DFT results

1. Si(110):H, one H on each top Si atom, after substituting F for 9.6 H per nm², A = 1.25 nm² per surface cell: r2SCAN+rVV10 (remark: this method missed its lab check on level shifts) E_VBM − E_vac for the upper half of the slab -6.45 eV, LUMO level of the upper half of the slab relative to vacuum -5.30 eV
2. initially clean, siloxane-capped alpha-quartz SiO₂(0001) after adsorption of 4.9 × 10¹⁴ HCl molecules/cm², A = 1.44 nm² per surface cell: HSE06//r2SCAN+rVV10 (remark: a rebuilt layer, which a real surface needn't reach) E_VBM − E_vac for the upper half of the slab -8.90 eV, LUMO level of the upper half of the slab relative to vacuum -1.32 eV
3. initially bare monoclinic HfO2(-111), after adsorbing 5.3 HCl per nm², 1.31 nm² cell: r2SCAN+rVV10 (remark: a rebuilt layer, which a real surface needn't reach) E_VBM − E_vac for the upper half of the slab -7.55 eV, LUMO level of the upper half of the slab relative to vacuum -3.17 eV
4. GaN(0001) with 75% of the surface Ga atoms terminated by OH and 25% by H₂O, after adsorption of 1.0 HF/nm², A = 1.05 nm² per surface cell: HSE06//r2SCAN+rVV10 (remark: the polar slab has an unscreened field; the starting surface has a lower form) E_VBM − E_vac for the upper half of the slab -7.25 eV, LUMO level of the upper half of the slab relative to vacuum -3.04 eV
5. rearranged form of bare β-Ga2O3(010), after replacing 2.9 O per nm² by S, A = 1.37 nm² per surface cell: HSE06//r2SCAN+rVV10 E_VBM − E_vac for the upper half of the slab -7.41 eV, LUMO level of the upper half of the slab relative to vacuum -4.16 eV
6. 4H-SiC(0001), with one H on each top Si atom, after adsorbing 1.0 HF per nm², A = 0.98 nm² per surface cell: r2SCAN+rVV10 (remark: a rebuilt layer, which a real surface needn't reach; on the hexagonally stacked one of this polytype's two terraces; this method missed its lab check on level shifts) E_VBM − E_vac for the upper half of the slab -6.52 eV, LUMO level of the upper half of the slab relative to vacuum -3.47 eV
7. initially pristine wurtzite ZnO(10-10) with HCl adsorbed at 8.9 nm⁻², A = 1.34 nm² per surface cell: HSE06//r2SCAN+rVV10 (remark: a rebuilt layer, which a real surface needn't reach) E_VBM − E_vac for the upper half of the slab -8.69 eV, LUMO level of the upper half of the slab relative to vacuum -5.59 eV
8. hydroxylated bixbyite In2O3(111), with 3.4 bridging OH per nm², after replacing 3.4 OH per nm² by Br, 1.78 nm² cell: r2SCAN+rVV10 E_VBM − E_vac for the upper half of the slab -7.37 eV, LUMO level of the upper half of the slab relative to vacuum -5.46 eV
9. anatase TiO₂(101) with 5.2 HBr per nm² adsorbed on the clean surface, A = 1.16 nm² per surface cell: r2SCAN+rVV10 E_VBM − E_vac for the upper half of the slab -7.31 eV, LUMO level of the upper half of the slab relative to vacuum -5.77 eV
10. β-Si₃N₄(0001) with 6.0 OH and 6.0 NH per nm², after replacing 2.0 OH per nm² by Cl, A = 1.50 nm² per surface cell: r2SCAN+rVV10 (remark: the starting surface has a lower form) E_VBM − E_vac for the upper half of the slab -6.60 eV, LUMO level of the upper half of the slab relative to vacuum -1.28 eV
11. AlN(10-10) (initially clean) + 2.2 HF(ads) per nm², A = 0.93 nm² per surface cell: r2SCAN+rVV10 E_VBM − E_vac for the upper half of the slab -6.64 eV, LUMO level of the upper half of the slab relative to vacuum -2.90 eV
12. rearranged OH-terminated amorphous InGaZnO₄ after adsorption of 5.2 HCl/nm², A = 1.16 nm² per surface cell: HSE06//r2SCAN+rVV10 (remark: a rebuilt layer, which a real surface needn't reach; one patch of a glass that a learned potential made) E_VBM − E_vac for the upper half of the slab -8.40 eV, LUMO level of the upper half of the slab relative to vacuum -4.11 eV
13. bixbyite-type Y₂O₃(111) with 4.6 HF per nm² adsorbed on the clean surface, A = 1.94 nm² per surface cell: r2SCAN+rVV10 (remark: a rebuilt layer, which a real surface needn't reach) E_VBM − E_vac for the upper half of the slab -5.09 eV, LUMO level of the upper half of the slab relative to vacuum -0.95 eV
14. initially bare Si0.5Ge0.5(100), with buckled dimers (p(2×2)), after adsorbing 9.8 Br per nm², A = 1.23 nm² per surface cell: r2SCAN+rVV10 (remark: a rebuilt layer, which a real surface needn't reach; one random arrangement of the alloy; this method missed its lab check on level shifts) E_VBM − E_vac for the upper half of the slab -5.33 eV, LUMO level of the upper half of the slab relative to vacuum -4.25 eV
15. S-substituted monoclinic ZrO₂(-111) (3.0 O/nm² replaced, initially bare surface), A = 1.33 nm² per surface cell: r2SCAN+rVV10 E_VBM − E_vac for the upper half of the slab -6.32 eV, LUMO level of the upper half of the slab relative to vacuum -3.75 eV
16. initially bare α-MoO3(010), after replacing 7.0 O per nm² by 2 F each, 1.29 nm² cell: r2SCAN+rVV10 (remark: a rebuilt layer, which a real surface needn't reach; the slab may be too thin) E_VBM − E_vac for the upper half of the slab -8.19 eV, LUMO level of the upper half of the slab relative to vacuum -5.79 eV